Sb2Se2Te (R3m)
functional: SevenNet-l3i5+D3(BJ) (machine-learned potential)
frequency of the lowest Γ-point optical mode (negative values denote imaginary frequencies): 42.51 cm⁻¹

CsPOBrCl3 (P1)
functional: GGA-PBEsol
frequency of the lowest Γ-point optical mode (negative values denote imaginary frequencies): 34.96 cm⁻¹
mean high-frequency relative permittivity: 3.013
directionally averaged long-wavelength refractive index: 1.736

KNaAu2S2 (Amm2)
functional: HSE
frequency of the lowest Γ-point optical mode (negative values denote imaginary frequencies): 35.08 cm⁻¹

PbMg3SeTe3 (P3m1)
functional: PET-MAD-S 1.6 (machine-learned potential)
frequency of the lowest Γ-point optical mode (negative values denote imaginary frequencies): -34.59 cm⁻¹

In2CO (I-42d)
functional: SevenNet-0 (machine-learned potential)
frequency of the lowest Γ-point optical mode (negative values denote imaginary frequencies): 89.98 cm⁻¹

Pt2AgCu5 (P4/mmm)
functional: GGA-PBEsol
frequency of the lowest Γ-point optical mode (negative values denote imaginary frequencies): 87.22 cm⁻¹

SrLaAu2P2 (P-3m1), -2.4% uniaxial strain along [11-20]
functional: r²SCAN
frequency of the lowest Γ-point optical mode (negative values denote imaginary frequencies): 64.25 cm⁻¹

NbVFe (Imma), -2.4% biaxial strain in the (010) plane
functional: HSE
frequency of the lowest Γ-point optical mode (negative values denote imaginary frequencies): 100.3 cm⁻¹

SrPd2SiP (I4mm)
functional: r²SCAN
frequency of the lowest Γ-point optical mode (negative values denote imaginary frequencies): 94.58 cm⁻¹

Ca2ZrO4 (Pbam)
functional: r²SCAN
frequency of the lowest Γ-point optical mode (negative values denote imaginary frequencies): 102.5 cm⁻¹
mean high-frequency relative permittivity: 3.829
directionally averaged long-wavelength refractive index: 1.957

MgAg2Al2 (C2/m), at 1.5 GPa
functional: EAM (force field)
remark: doubtful: it relaxed to a cell whose proportions differ from the given one's by over 8%
frequency of the lowest Γ-point optical mode (negative values denote imaginary frequencies): 29.76 cm⁻¹

HfMoSn2S8 (C2/m)
functional: PET-OMat-S (machine-learned potential)
frequency of the lowest Γ-point optical mode (negative values denote imaginary frequencies): -25.74 cm⁻¹

MoPd3 (R-3m), +2.25% shear strain between [1-100] and [11-20]
functional: r²SCAN
frequency of the lowest Γ-point optical mode (negative values denote imaginary frequencies): 67.94 cm⁻¹

B3AlN3As (Cm)
functional: HISS
frequency of the lowest Γ-point optical mode (negative values denote imaginary frequencies): 217.4 cm⁻¹

zinc-blende BP (F-43m), +1.5% shear strain between [110] and [001]
functional: HSE
frequency of the lowest Γ-point optical mode (negative values denote imaginary frequencies): 834.3 cm⁻¹

ordered Mg0.5Hg0.5Se (I-42d), -1% uniaxial strain along [001]
functional: HSE
frequency of the lowest Γ-point optical mode (negative values denote imaginary frequencies): 32.78 cm⁻¹

ordered RbNa0.5Li0.5Te (P-4m2)
functional: SevenNet-l3i5 (machine-learned potential)
frequency of the lowest Γ-point optical mode (negative values denote imaginary frequencies): 47.46 cm⁻¹

Sc2Zr2Cd (I4/mmm)
functional: GGA-PBEsol
frequency of the lowest Γ-point optical mode (negative values denote imaginary frequencies): 84.27 cm⁻¹
phonon-limited in-plane resistivity ρab at 300 K: 49.34 micro-ohm cm
phonon-limited resistivity along the c axis at 300 K: 114.5 micro-ohm cm
electron-phonon interaction constant lambda: 0.578
electronic mean free path ℓ at 300 K: 3.159 nm

KBrF2 (P63/mmc), on the lattice of RbBrF2
functional: PBE0-1/3+SOC
frequency of the lowest Γ-point optical mode (negative values denote imaginary frequencies): 21.09 cm⁻¹

Ga4Al2As5Sb (P3m1)
functional: HSE
frequency of the lowest Γ-point optical mode (negative values denote imaginary frequencies): 38.06 cm⁻¹

InGa4AlSb6 (P3m1)
functional: GGA-PBEsol
frequency of the lowest Γ-point optical mode (negative values denote imaginary frequencies): 25.42 cm⁻¹
average lattice thermal conductivity at 300 K: 10.79 W/(m K)
lattice contribution to the thermal conductivity normal to the c axis at 300 K: 12.41 W/(m K)
isotopically pure lattice thermal conductivity κ_pure at 300 K, averaged over x, y and z: 10.93 W/(m K)

AgZnSO4F (C2/c)
functional: HSE
frequency of the lowest Γ-point optical mode (negative values denote imaginary frequencies): 18.92 cm⁻¹

Be2Hg5Te7 (R3m)
functional: r²SCAN
frequency of the lowest Γ-point optical mode (negative values denote imaginary frequencies): 14.32 cm⁻¹

CsH2I (Pmmn)
functional: DFT-LDA
frequency of the lowest Γ-point optical mode (negative values denote imaginary frequencies): -221.8 cm⁻¹